Compound  Space group  Case  Theory  Remark  Result  experiment
zinkosite (ZnSO4)  -  -  DFT (PBEsol)  -  heat of formation -1.52 eV/atom  formation enthalpy = -982.8 kJ/mol (orthorhombic, 298 K)
K1 Lu1 O6 Ti2  Amm2, No. 38  -  MACE-MPA-0 (machine-learned potential)  without LO-TO splitting  ω_max(Γ) 773 cm-1  -
Ge1 Pt1 Si1 V1  Pm, No. 6  (001)-plane biaxial strain: +3%  DFT (PBEsol)  -  DOS near EF (about ±0.2 eV) 0.671 states/eV per atom; total energy per atom referenced to zero strain 18.68 meV/atom; avg. in-plane stress (+ = tension) 6.387 GPa  -
Ba1 Hf1 O6 Pb1 Sr1  F-43m, No. 216  -  GW (G0W0@PBE)  -  computed energy gap 3.51 eV  -
Cd6 S4 Se1 Te1  P3m1, No. 156  -  SevenNet-0 (machine-learned potential)  -  atomic volume 28.4 A^3/atom  -
Ag1 Ba2 Sb1  Fm-3m, No. 225  (001)-plane biaxial strain: -1.5%  DFT (PBEsol)  without LO-TO splitting  ω_max(Γ) 100 cm-1  -
Cu1 Mg4 S5  I4/mmm, No. 139  -  DFT (PBE)  -  atomic volume 17.5 A^3/atom  -
CsCl-type LuCd  Pm-3m  -  DFT (r2SCAN)  without LO-TO splitting  ω_max(Γ) 112 cm-1  -